Computed values

[r2SCAN] Li and Ga co-doped wurtzite ZnO (25% and 25% of cation sites, respectively), stress-free, one quasi-random Zn24Li12Ga12O48 cell, lowest unconstrained path found for polarization reversal in 48 formula units (remark: not checked against measurements): barrier height for polarization switching = 42.7 meV per formula unit
[LDA] Hf0.5Zr0.5O2 (polar orthorhombic, No. 29) doped with Y and P on 6.25% and 6.25% of the cation sites respectively, stress-free, one quasi-random Hf14Zr14Y2P2O64 cell, lowest unconstrained path found for polarization reversal in 32 formula units (remark: not checked against measurements; may be too low): barrier height for polarization switching = 96.6 meV per formula unit
[r²SCAN+rVV10] Sc-doped polar orthorhombic Hf0.5Zr0.5O2 (Pca2₁) with Sc on 12.5% of cation sites and charge-compensating vacancies on 3.12% of O sites, (111) film at 0% biaxial strain, one quasi-random Hf14Zr14Sc4O62 cell, lowest unconstrained path found for polarization reversal in 32 formula units (remark: not checked against measurements): barrier height for polarization switching = 21.7 meV per formula unit
[HSE06 on r²SCAN+rVV10 geometries] Gd-doped polar orthorhombic HfO2 (Pca2₁) with Gd on 6.25% of cation sites and charge-compensating vacancies on 1.56% of O sites, (001) film at -2% biaxial strain, one quasi-random Hf30Gd2O63 cell, uniform polarization reversal through the tetragonal structure (remark: not checked against measurements): barrier height for polarization switching = 57.8 meV per formula unit
[r2SCAN] polar orthorhombic (Pca21) ZrO2 with S on 3.12% of the anion sites, stress-free, Zr32O62S2 cell, lowest unconstrained path found for polarization reversal in 32 formula units (remark: not checked against measurements): barrier height for polarization switching = 31.9 meV per formula unit
[r²SCAN+rVV10] Pca2₁ Hf0.25Zr0.75O2 with 6.25% Ti on the cation sites, stress-free, one quasi-random Zr23Hf7Ti2O64 cell, lowest unconstrained path found for polarization reversal in 32 formula units (remark: not checked against measurements; may be too low; the saddle is unconfirmed): barrier height for polarization switching = 36.0 meV per formula unit
[r²SCAN+rVV10] HfO2 (polar orthorhombic, No. 29) doped with Sr and Nb on 3.12% and 6.25% of the cation sites respectively, stress-free, one quasi-random Hf29Nb2SrO64 cell, uniform polarization reversal through the tetragonal structure (remark: not checked against measurements): barrier height for polarization switching = 66.8 meV per formula unit, E_reversed − E_initial (dopants fixed in place) = -6.1 meV per formula unit, spontaneous polarization Ps (half the switched charge along c) = 54.1 μC/cm²
[PBEsol] wurtzite AlN:Zr with 6.25% cation-site substitution and 2.08% of cation sites vacant for charge compensation, (0001) film at +3% biaxial strain, one quasi-random Al44Zr3N48 cell, lowest unconstrained path found for polarization reversal in 48 formula units (remark: not checked against measurements): barrier height for polarization switching = 56.1 meV per formula unit
[r²SCAN+rVV10] Mg and Si co-doped wurtzite AlN (8.33% and 8.33% of cation sites, respectively), (0001) film at +2% biaxial strain, one quasi-random Al40Mg4Si4N48 cell, uniform polarization reversal through the layered hexagonal structure (remark: not checked against measurements): barrier height for polarization switching = 276.0 meV per formula unit, E_reversed − E_initial (dopants fixed in place) = 2.2 meV per formula unit, spontaneous polarization Ps (half the switched charge along c) = 125.8 μC/cm²
[HSE06 on r²SCAN+rVV10 geometries] Zn and Sn co-doped wurtzite GaN (16.7% and 16.7% of cation sites, respectively), stress-free, one quasi-random Ga32Zn8Sn8N48 cell, lowest unconstrained path found for polarization reversal in 48 formula units (remark: not checked against measurements): barrier height for polarization switching = 89.3 meV per formula unit
[PBEsol] Be-doped polar orthorhombic HfO2 (Pca2₁) with Be on 3.12% of cation sites and charge-compensating vacancies on 1.56% of O sites, (111) film at 0% biaxial strain, one quasi-random Hf31BeO63 cell, uniform polarization reversal with the polar and spacer layers swapping roles (remark: not checked against measurements; another path to the same state is lower): barrier height for polarization switching = 87.1 meV per formula unit
[LDA] polar o-phase of ZrO2 (Pca2₁), (011) film at -1% biaxial strain, uniform polarization reversal with the polar and spacer layers swapping roles (remark: not checked against measurements): barrier height for polarization switching = 36.9 meV per formula unit, spontaneous polarization Ps (half the switched charge along c) = 58.2 μC/cm²